Calculated properties

aqueous oxidation of the Si-Si bond of Si(OSiH3)2(SiH3)-SiH3 (a cluster model of silicon under its native oxide) by H2O2, 3 further explicit waters, etchant at 1 mol/L, multistep oxidation; PBE0-D3(BJ)/SMD//B3LYP-D4 (remark: this method missed its lab check); Gibbs energy of the reactant complex relative to the separated reactants (25 °C): 33.3 kJ/mol; Gibbs energy of the intermediate relative to the separated reactants (adduct, 25 °C): 70.2 kJ/mol; Gibbs energy of the second transition state relative to the separated reactants (Si-O forms, Si-Si breaks, O-O breaks and H transfer, 25 °C): 87.9 kJ/mol; Gibbs energy of the product complex relative to the separated reactants (25 °C): -494.8 kJ/mol
ethylenediamine-promoted hydrolytic cleavage of the Si–N bond of Si(NH2)3-N(SiH3)2 (a cluster representing silicon nitride) in water, 3 further explicit waters, etchant at 1 mol/L, associative path; LC-ωPBE-D3(BJ)/SMD//B3LYP-D4 (remark: this method missed its lab check); Gibbs energy of the reactant complex relative to the separated reactants (25 °C): 17.5 kJ/mol; Gibbs energy of the first transition state relative to the separated reactants (Si-O forms and H transfer, 25 °C): 63.4 kJ/mol; Gibbs energy of the first intermediate relative to the separated reactants (adduct, 25 °C): 57.7 kJ/mol; Gibbs energy of the second transition state relative to the separated reactants (H transfer, 25 °C): 61.9 kJ/mol; Gibbs energy of the second intermediate relative to the separated reactants (adduct, 25 °C): 1.2 kJ/mol; Gibbs energy of the third transition state relative to the separated reactants (Si-N breaks, 25 °C): 79.3 kJ/mol
aqueous Si-O scission with HF as the etching species (Si(OH)F2-OSiH3 cluster for SiO2), 3 further explicit waters, etchant at 1 mol/L, associative path; ωB97M-V/C-PCM//B3LYP-D4 (remark: this method missed its lab check); Gibbs energy of the reactant complex relative to the separated reactants (25 °C): 24.6 kJ/mol; Gibbs energy of the first transition state relative to the separated reactants (Si-F forms and 2 H transfers, 25 °C): 42.0 kJ/mol; Gibbs energy of the first intermediate relative to the separated reactants (adduct, 25 °C): 20.6 kJ/mol; Gibbs energy of the second intermediate relative to the separated reactants (adduct, 25 °C): 32.6 kJ/mol; Gibbs energy of the third transition state relative to the separated reactants (Si-O breaks, 25 °C): 30.1 kJ/mol; Gibbs energy of the product complex relative to the separated reactants (25 °C): 33.4 kJ/mol
the aqueous cleavage of the Ga-N bond of [Ga(OH)3-NH2]⁻ (a cluster model of GaN in an alkali) by acid hydrolysis with H3O⁺, 3 further explicit waters, etchant at 1 mol/L, hydrolysis; ωB97M-V/SMD//B3LYP-D4 (remark: this method missed its lab check; includes the metal's uptake of water; the metal may hold too few waters); Gibbs energy of the reactant complex relative to the separated reactants (25 °C): -96.3 kJ/mol; Gibbs energy of the transition state relative to the separated reactants (Ga-N breaks, 25 °C): -57.4 kJ/mol; Gibbs energy of the product complex relative to the separated reactants (25 °C): -91.4 kJ/mol
aqueous-phase scission of the gallium–oxygen bond in Ga(OH)2(H2O)-OGa(OH)2(H2O) (a molecular model for Ga2O3) by the HF2⁻ ion, 3 further explicit waters, etchant at 1 mol/L, a path on which the metal first binds the new group; PBE0-D3(BJ)/SMD//B3LYP-D4 (remark: this method missed its lab check; includes the metal's uptake of water; the metal may hold too few waters; forms with a further bridge, which can be much lower, were left out); Gibbs energy of the reactant complex relative to the separated reactants (25 °C): 1.1 kJ/mol; Gibbs energy of the first intermediate relative to the separated reactants (with the bond whole and a new group other than water on the metal, 25 °C): -14.5 kJ/mol; Gibbs energy of the second intermediate relative to the separated reactants (with the bond whole and a new group other than water on the metal, 25 °C): -29.6 kJ/mol; Gibbs energy of the product complex relative to the separated reactants (25 °C): -19.4 kJ/mol
attack of aqueous NH2O⁻ that breaks the Si–Si bond of the Si cluster model SiH3-SiH3, 3 further explicit waters, etchant at 1 mol/L; DLPNO-CCSD(T)/CBS//B3LYP-D4 plus ωB97M-V/SMD solvation (remark: this method missed its lab check); Gibbs energy of the reactant complex relative to the separated reactants (25 °C): 23.6 kJ/mol; Gibbs energy of the product complex relative to the separated reactants (25 °C): -74.9 kJ/mol
cleavage of the Si–Si bond in the Si cluster model SiH2(SiH3)-SiH3 by aqueous NH2O⁻, 3 further explicit waters, etchant at 1 mol/L, associative path; PBE0-D3(BJ)/SMD//B3LYP-D4 (remark: this method missed its lab check); Gibbs energy of the reactant complex relative to the separated reactants (25 °C): 26.4 kJ/mol; Gibbs energy of the first transition state relative to the separated reactants (Si-O forms, 25 °C): 29.2 kJ/mol; Gibbs energy of the first intermediate relative to the separated reactants (adduct, 25 °C): 13.4 kJ/mol; Gibbs energy of the second transition state relative to the separated reactants (Si-Si breaks, 25 °C): 53.1 kJ/mol; Gibbs energy of the second intermediate relative to the separated reactants (with the bond broken and a new group on the center, 25 °C): 51.2 kJ/mol; Gibbs energy of the third transition state relative to the separated reactants (H transfer, 25 °C): 73.4 kJ/mol
aqueous reaction of water with Si(NH2)3-N(SiH3)2 (a model cluster for silicon nitride) that breaks the Si–N bond with the help of H2PO4⁻, 3 further explicit waters, etchant at 1 mol/L, associative path; r²SCAN-D4/SMD//B3LYP-D4 (remark: this method missed its lab check); Gibbs energy of the reactant complex relative to the separated reactants (25 °C): 13.5 kJ/mol; Gibbs energy of the first transition state relative to the separated reactants (Si-O forms, 25 °C): 44.7 kJ/mol; Gibbs energy of the first intermediate relative to the separated reactants (adduct, 25 °C): 5.1 kJ/mol; Gibbs energy of the second intermediate relative to the separated reactants (adduct, 25 °C): -7.8 kJ/mol; Gibbs energy of the third transition state relative to the separated reactants (H transfer, 25 °C): 18.4 kJ/mol; Gibbs energy of the third intermediate relative to the separated reactants (adduct, 25 °C): 16.3 kJ/mol